First-principles data

With HSE06, we obtain for Hf5Al2N3 (space group R-3m) a DOS near EF (about ±0.2 eV) of 0.265 states/eV per atom.